First-principles data

Pd<sub>2</sub>Au<sub>2</sub>Ag<sub>3</sub> (C2/m) | vdW-DF-C09 | density of states within about 0.2 eV of the Fermi level: 0.306 states/eV per atom
Hf<sub>2</sub>ZrC<sub>2</sub>N (P3m1), (11-20) slab, 6.5 Å thick film | r2SCAN+SOC | density of states within about 0.2 eV of the Fermi level: 0.482 states/eV per atom
SrTaIr (P4/nmm), (100) surface, 9.0 Å film | r2SCAN meta-GGA | density of states within about 0.2 eV of the Fermi level: 1.175 states/eV per atom
WCo<sub>3</sub>Al<sub>2</sub> (P4/mmm), (101) slab, 5.3 Å thick film | optB88-vdW | density of states within about 0.2 eV of the Fermi level: 0.926 states/eV per atom
LaAu<sub>3</sub>As<sub>2</sub> (P-1), (010) slab, 14.1 Å thick film | HSE06 hybrid DFT | density of states within about 0.2 eV of the Fermi level: 0.111 states/eV per atom
Zr<sub>3</sub>In, (0001)-oriented film, ~10 Å thick | r2SCAN meta-GGA | density of states within about 0.2 eV of the Fermi level: 1.435 states/eV per atom
YbIr, (110)-oriented film, ~12 Å thick, outermost Ir replaced by Ag | MS-B86bl | density of states within about 0.2 eV of the Fermi level: 0.437 states/eV per atom
Ta<sub>2</sub>MoS<sub>5</sub>Se (Cm) | r2SCAN+rVV10 | density of states within about 0.2 eV of the Fermi level: 0.578 states/eV per atom
Ti3SiC, (001) film, about 12 Å thick (on the ordered crystal's own axes) | optB88-vdW | density of states within about 0.2 eV of the Fermi level: 0.858 states/eV per atom
MnPdTe4 (C2/m), (010) surface, 6.0 Å film | HSE06 hybrid DFT | density of states within about 0.2 eV of the Fermi level: 0.315 states/eV per atom | spin polarisation near the Fermi level: 23.82 % | largest spin moment on one atom: 4.365 μB
SrCaAu2Ga2 (P-3m1), (11-20) surface, 9.1 Å film | vdW-DF3-opt2 | density of states within about 0.2 eV of the Fermi level: 0.561 states/eV per atom
Y<sub>2</sub>CuGa (P4/mmm), (110) slab, 9.7 Å thick film | r2SCAN meta-GGA | density of states within about 0.2 eV of the Fermi level: 0.690 states/eV per atom
TiNbSi (P-62m), (10-10) slab, 17.6 Å thick film | HISS+SOC | density of states within about 0.2 eV of the Fermi level: 0.336 states/eV per atom
PdCu5 (Cmmm) | r2SCAN meta-GGA | density of states within about 0.2 eV of the Fermi level: 0.291 states/eV per atom
Ag<sub>4</sub>SnSb (P4/mmm), (101) slab, 13.6 Å thick film | DFT-LDA (remark: doubtful) | density of states within about 0.2 eV of the Fermi level: 0.349 states/eV per atom
LaTi<sub>2</sub>Ga<sub>4</sub> (I4/mmm), (101) slab, 12.7 Å thick film | r2SCAN+SOC | density of states within about 0.2 eV of the Fermi level: 0.851 states/eV per atom
NbNi (P4/mmm), (110) slab, 7.6 Å thick film | optB88-vdW | density of states within about 0.2 eV of the Fermi level: 1.367 states/eV per atom
CaMgIn (P4/nmm), (100) surface, 13.3 Å film | GGA-PBEsol (remark: doubtful) | density of states within about 0.2 eV of the Fermi level: 0.518 states/eV per atom
Cu<sub>4</sub>As (I4/m), (110) slab, 8.2 Å thick film | r2SCAN+D3(BJ) | density of states within about 0.2 eV of the Fermi level: 0.326 states/eV per atom
Pt<sub>2</sub>CuIn<sub>4</sub> (R-3m) | DFT-LDA | density of states within about 0.2 eV of the Fermi level: 0.439 states/eV per atom
V<sub>4</sub>Pd<sub>5</sub> (I4/mmm) | r2SCAN+SOC | density of states within about 0.2 eV of the Fermi level: 1.081 states/eV per atom
tetragonal Cs<sub>2</sub>AgF<sub>4</sub> | DFT-LDA | density of states within about 0.2 eV of the Fermi level: 0.408 states/eV per atom
RhCo<sub>3</sub> (P6<sub>3</sub>/mmc), (0001) slab, 6.1 Å thick film | HSE06 hybrid DFT (remark: doubtful: the cells may be in different spin or electronic states, so their differences needn't come from the stated change) | density of states within about 0.2 eV of the Fermi level: 0.263 states/eV per atom | spin polarisation near the Fermi level: -39.42 % | largest spin moment on one atom: 2.301 μB
V<sub>7</sub>Ru (I4/mmm), (100) slab, 6.3 Å thick film | HSE06 hybrid DFT | density of states within about 0.2 eV of the Fermi level: 0.880 states/eV per atom
Zr4RuRh (P4/mmm), (101) surface, 15.6 Å film | OFR2 | density of states within about 0.2 eV of the Fermi level: 0.878 states/eV per atom
Sc<sub>3</sub>RhAl<sub>3</sub>Si<sub>2</sub> (P-62m), (10-10) slab, 5.7 Å thick film | r2SCAN meta-GGA | density of states within about 0.2 eV of the Fermi level: 0.484 states/eV per atom
Pd5Au4Ag2 (P-1), (100) surface, 4.8 Å film | DFT-LDA (remark: doubtful) | density of states within about 0.2 eV of the Fermi level: 0.774 states/eV per atom
HfTa<sub>2</sub>Nb<sub>2</sub> (R-3m), (10-10) slab, 10.9 Å thick film | r2SCAN+SOC | density of states within about 0.2 eV of the Fermi level: 1.195 states/eV per atom
YSc<sub>5</sub>S<sub>6</sub> (C2/m), (010) slab, 16.5 Å thick film | DFT-LDA | density of states within about 0.2 eV of the Fermi level: 0.489 states/eV per atom
Ti3Te (Pm-3m), (111) surface, 11.8 Å film | r2SCAN meta-GGA | density of states within about 0.2 eV of the Fermi level: 1.015 states/eV per atom
TiTa2W2Mo4 (C2/m), (100) surface, 12.8 Å film | HISS | density of states within about 0.2 eV of the Fermi level: 0.519 states/eV per atom
HfZr<sub>3</sub>N<sub>4</sub> (P4/mmm), (110) slab, 4.5 Å thick film | r2SCAN meta-GGA (remark: doubtful) | density of states within about 0.2 eV of the Fermi level: 0.380 states/eV per atom